{"formula": "cubic AlCoIrTi", "sg": "#216", "xc": "HSE06", "magnetic moment per atom [μB/atom]": 0.2}
{"formula": "rhombohedral Al3BP4", "sg": "#160", "xc": "CHGNet 0.3.0 (machine-learned potential)", "volume per atom [Å3/atom]": 18}
{"formula": "monoclinic C14H14Cl2N2O4Pt", "sg": "#15", "case": "at 3 GPa", "xc": "HSE06+D3", "effective mass of electrons [mₑ]": 2.76}
{"formula": "Dy2O3", "sg": "P-3m1", "xc": "GAM", "magnetic moment per atom [μB/atom]": 2.0}
{"formula": "tetragonal BeMnSe2", "sg": "#115", "case": "↑↑ spin arrangement", "xc": "PBEsol+U", "volume per atom [Å3/atom]": 21}
{"formula": "SnC2O4", "sg": "C2/c", "case": "-1.5% biaxial strain in the (001) plane, other dimensions held", "xc": "r2SCAN+rVV10", "remark": "doubtful: the result may have an error that comes from the set-up or the analysis", "effective mass of electrons [mₑ]": 5.05}
{"formula": "monoclinic ZnAu4Hf", "sg": "#12", "xc": "PBEsol", "volume per atom [Å3/atom]": 17}
{"formula": "tetragonal PdMoTi2", "sg": "#123", "xc": "LDA", "mean density of states in a window of roughly ±0.2 eV centred on E_F [states/eV per atom]": 0.666, "⟨v_F⟩ [10⁵ m/s]": 3.148}